free-standing (112) slab of tetragonal (P42/nmc) HfO2 with 3 cation layers, indexed on a 3.6 × 3.6 × 5.2 Å cell, bare, held to its symmetry; r2SCAN+rVV10 (remark: this method missed its lab check; keeps its phase only while its symmetry is held); cation interlayer relaxation Δd_1,2 vs. bulk (counted from the surface inward, top and bottom averaged): -6.2 %